α-quartz SiO2 in P3221, Al on Si's site next to Ge on Si's site, net spin 1 μB at charge 0 and 0 μB at charge -1 | HSE06 hybrid DFT | configuration coordinate displacement ΔQ for the 0/-1 transition 2.29 amu^½ Å | maximum displacement of any atom between the q = 0 and q = -1 geometries 0.16 Å
baddeleyite (ZrO2), Ba on the Zr site, spin state with total moment 1 μB for defect charge -1 and 0 μB for defect charge -2 | DD-r²SCAN (remark: one charge is never the lowest (negative U)) | configuration coordinate displacement ΔQ for the -1/-2 transition 4.03 amu^½ Å | maximum displacement of any atom between the q = -1 and q = -2 geometries 0.32 Å
4H-SiC, N–N defect pair (N_i–N_C), at a hexagonal (h) C lattice site, total spin moment 1 μB in the +1 charge state and 0 μB in the 0 charge state, a metastable rather than ground state in the +1 charge state | DD-r²SCAN | configuration coordinate displacement ΔQ for the +1/0 transition 0.90 amu^½ Å | maximum displacement of any atom between the q = +1 and q = 0 geometries 0.10 Å
β-Ga2O3, Cd on the Ga site, 6-fold O-coordinated Ga site, mean distance 2.00 Å, total magnetic moment 1 μB for q = 0 and 0 μB for q = -1 | HISS | configuration coordinate displacement ΔQ for the 0/-1 transition 2.72 amu^½ Å | maximum displacement of any atom between the q = 0 and q = -1 geometries 0.20 Å
diamond cubic Si in Fd-3m, interstitial N next to interstitial O, net spin 1 μB at charge 0 and 0 μB at charge -1 | r2SCAN meta-GGA (remark: one charge is never the lowest (negative U)) | configuration coordinate displacement ΔQ for the 0/-1 transition 2.15 amu^½ Å | maximum displacement of any atom between the q = 0 and q = -1 geometries 0.28 Å
beta-Si3N4 in P63/m, C on Si's site next to Ge on Si's site, net spin 0 μB at charge -2 and 1 μB at charge -3, in a metastable form at charge -2 | HISS (remark: one charge is never the lowest (negative U)) | configuration coordinate displacement ΔQ for the -2/-3 transition 5.56 amu^½ Å | maximum displacement of any atom between the q = -2 and q = -3 geometries 0.90 Å